Mg4Rh in I4/m
functional: DFT-r2SCAN
remark: metallic, and in good metals electrons carry most of the heat
bulk modulus divided by modulus of rigidity: 1.52
longitudinal sound velocity: 5.38 km/s
transverse sound velocity: 3.18 km/s
vm: 3.53 km/s
characteristic Debye temperature Θ: 394 K
minimal lattice thermal conductivity (k_min): 0.92 W/mK

Au2GaAl6 in Immm
functional: DFT-r2SCAN
imaginary part of the interband dielectric function at 0.5 eV: 84
imaginary part of the interband dielectric function at 0.75 eV: 27
imaginary part of the interband dielectric function at 1 eV: 15
imaginary part of the interband dielectric function at 1.25 eV: 9.5
imaginary part of the interband dielectric function at 1.5 eV: 8.1
imaginary part of the interband dielectric function at 2 eV: 9.9

Hf3Co2Rh in Cmmm
functional: DFT-r2SCAN
real part of the relative permittivity at 633 nm: 6.5
Im(ε) at 633 nm: 15

Mg14ZrCu in Amm2
functional: DFT-r2SCAN
average Mg Bader charge: 0.59 e
average Zr Bader charge: -3.72 e
average Cu Bader charge: -3.61 e